{"compound": "monoclinic Ga2O3", "system": "lithium–hydrogen defect pair (Li_Ga–H_i), charge 0, spin 1/2, on the Ga site with 4 O at a mean 1.84 Å, about C1 symmetry, nucleus: Li with 4 O at 1.79 to 2.01 Å, part of the defect, 1.9 Å from the atom with the most spin", "method": "r²SCAN on HSE06 geometries", "remark": "the sign means little, as η is near 1", "quadrupole coupling eQVzz/h of ⁷Li [MHz]": 0.20}